La4Pd3PtP2As2O4 (space group No. 42)
functional: MACE-MPA-0 (machine-learned potential)
B0: 86 GPa

D022 niobium trialuminide (space group No. 139), La_Nb center, 1 in every 9 substituted
functional: r2SCAN
energy of substitution: 3.03 eV

Hf5N2 (space group No. 2)
functional: HSE06
near-Fermi-level density of states (DOS, window half-width ≈ 0.4 eV): 0.405 states/eV per atom

SrYSb (space group No. 139), P_Sb center, P doping level: 25%
functional: HSE06
near-Fermi-level density of states (DOS, window half-width ≈ 0.4 eV): 0.768 states/eV per atom

Pb7S3Se4 (space group No. 12), Br_S center (site 1 of 2), 1 in every 9 substituted
functional: r2SCAN
energy of substitution: 0.16 eV

Al2MoO6 (space group No. 136), (001) facet, 4.3 Å thick layer
functional: HSE06
calculated bandgap: 3.08 eV

Co8CN3 (space group C2/m)
functional: PET-OMat-S (machine-learned potential)
volume per atom: 9.1 Å3/atom

γ-trititanium pentoxide (space group No. 15)
functional: PBEsol+DMFT
maximum PM-phase persistent d-shell moment: 0.394 μ_B
maximum short-time (τ = 0) d-shell moment: 1.323 μ_B

RaMnSbF (space group No. 129), (100) facet, 9.0 Å thick layer
functional: PBEsol
remark: not the ground state
electron work function: 2.59 eV

Cs4AuHCl2 (space group No. 10), I_Cl center (site 1 of 2), 1 in every 8 substituted
functional: HISS
calculated maximum bandgap in the neighbourhood of the Fermi energy: 3.606 eV
calculated energy separation between the highest filled and lowest empty states: 3.606 eV

Mg14InGa (space group P4/mmm), Pb substituting for Ga, 1 in 4
functional: BEEF-vdW
remark: doubtful
near-Fermi-level density of states (DOS, window half-width ≈ 0.4 eV): 0.389 states/eV per atom

Ba4SrGaAl5 (space group No. 187), neutral Vac_Ba center (14-fold site), 33-site supercell
functional: BEEF-vdW
near-Fermi-level density of states (DOS, window half-width ≈ 0.4 eV): 0.738 states/eV per atom

IrGa2 (space group P-62m), (10-10) surface, 6.1 Å film
functional: GAM
remark: doubtful: it includes the strain energy of another functional's geometry
surface energy γ: 1.42 J m⁻²

Al7N2As5 (space group No. 8), Si_As center (site 3 of 3), 1 in every 10 substituted
functional: r2SCAN
energy of substitution: 2.09 eV

Rb2NaRhCl6 (space group No. 164), (10-10) facet, 6.0 Å thick layer
functional: HSE06
calculated minimum direct band gap: 3.664 eV

Gd2AgZn (space group No. 123), (110) facet, 10.1 Å thick layer
functional: HISS
total magnetic moment per atom: 3.84 μB/atom

V2AlN (space group P63/mmc)
functional: PET-OMat-S (machine-learned potential)
formation energy per atom: -0.81 eV atom⁻¹

Ba5Mg4In4 (space group C2/m), (101) surface, 4.7 Å film
functional: HSE06
electron work function: 2.22 eV

Zr3RuO (space group No. 63)
functional: r2SCAN
volume per atom: 16.8 Å3/atom

Ca2Pd3Sb (space group No. 194), (10-10) facet, 4.8 Å thick layer
functional: HSE06
remark: doubtful: it includes the strain energy of another functional's geometry
surface energy γ: 0.95 J m⁻²

Sc2FePt (space group No. 225), neutral Vac_Fe center, 32-site supercell
functional: HSE12s
near-Fermi-level density of states (DOS, window half-width ≈ 0.4 eV): 0.405 states/eV per atom
spin polarization near the Fermi level: 16.15 %
largest atomic spin magnetic moment: 2.860 μ_B

GaBiO4 (space group No. 65), Cl_O center (next to 1 Bi and 2 Ga), 1 in every 16 substituted
functional: MS-B86bl
remark: doubtful: it includes the strain energy of another functional's geometry
energy of substitution: 1.10 eV

TiTaCr4 (space group No. 216), Zr_Ti center, 1 in every 4 substituted
functional: HSE06
near-Fermi-level density of states (DOS, window half-width ≈ 0.4 eV): 0.408 states/eV per atom

Bi3TeSe3 (space group P21/m), (010) surface, 6.1 Å film
functional: PBEsol
electron work function: 4.53 eV

MgSnPAs (space group No. 24), In_Sn center, 1 in every 8 substituted
functional: PET-OMAD-S (machine-learned potential)
energy of substitution: 0.28 eV

TiTaNb3 (space group No. 2), neutral Vac_Ti center, 30-atom supercell, referenced to the pure elements
functional: PBEsol
formation energy E_f: 2.95 eV

AsS2, neutral As_S center (next to 1 S) in a sheet, 30-site supercell
functional: HSE06
remark: doubtful
electron work function: 5.27 eV

LuPtAl (space group No. 62), Zr_Lu center, 1 in every 8 substituted
functional: MACE-MPA-0 (machine-learned potential)
energy of substitution: 0.50 eV

scheelite-type sodium perrhenate
functional: r2SCAN
a-axis length: 5.335 angstrom
c lattice constant: 11.58 angstrom
theoretical density: 5.506 g cm⁻³
avg. NN distance rNN: 1.869 angstrom
shortest interatomic contact: 1.745 angstrom
experimental value: a = 5.36, c = 11.72 Å (scheelite type), density 5.39 g/cm³

In4N3P (space group No. 6), As_N center (site 2 of 3), 1 in every 12 substituted
functional: r2SCAN
energy of substitution: 0.32 eV

Fe2IrAl3 (space group No. 123), (110) facet, 8.2 Å thick layer
functional: PBEsol+DMFT
maximum PM-phase persistent d-shell moment: 1.717 μ_B
maximum short-time (τ = 0) d-shell moment: 2.213 μ_B
quasiparticle mass renormalisation: 2.913

discandium carbide (space group No. 164), (10-10) facet, 8.5 Å thick layer
functional: PBEsol
near-Fermi-level density of states (DOS, window half-width ≈ 0.2 eV): 1.133 states/eV per atom